Within HSE06@PBE, Al₂As₂InP(100) surface (I4̄m2, tetragonal) (t_film = 8.1 Å) is found to have an E_vac − E_CBM of 3.9 eV.